First-principles data

- LaTa2N4 (lanthanum tantalum nitride) (Cmcm): r2SCAN density 10.62 g/cm³, cohesive energy 7.04 eV/atom, states at Fermi level 0.185 per eV per atom